Computed values

Q: What does r2SCAN meta-GGA give for an Si-site B substitution at the coincidence interface joining tetragonal MoSi₂(110) to O-terminated α-quartz-type SiO₂(0001) (one solute atom per 1.59 nm², matched at 9:7 surface cells, rotated by 19°, SiO2 strained by 4.4% and 4%) (remark: not checked against measurements; an idealized interface, with no sites tried inside the SiO2; the partner has distorted; the fracture surfaces are metastable; a lower, rearranged form isn't counted; the conductor would break within itself first; the bare oxygen-rich face may have a lower form)?
A: The free-surface segregation energy from a substitutional site in bulk MoSi2 (negative if bound) (solute on the MoSi2 fracture surface) is -1.08 eV.

Task: estimate the r2SCAN meta-GGA result for P substituted for Si at the coincidence interface of tetragonal MoSi₂(110) and the TiN(001) surface (one solute atom per 1.06 nm², matched at 6:12 surface cells, rotated by 1.7°, TiN strained by 2.7% and -3.8%) (remark: not checked against measurements; an idealized interface, with no sites tried inside the TiN).
Answer: free-surface segregation energy from a substitutional site in bulk MoSi2 (negative if bound) (solute on the TiN fracture surface) 0.84 eV

Q: What does r2SCAN meta-GGA give for Si-for-Mo substitution at the CSL interface of tetragonal MoSi₂(110) and WC-type TaN(0001) (Ta-terminated) (one antisite atom per 0.71 nm², matched at 4:9 surface cells, rotated by 0.1°, TaN strained by 2.8% and 2.5%) (remark: not checked against measurements; an idealized interface, with no sites tried inside the TaN; the host has moments that may be an artifact; the conductor would break within itself first)?
A: The free-surface segregation energy from a substitutional site in bulk MoSi2 (negative if bound) (antisite atom on the MoSi2 fracture surface) is -4.18 eV.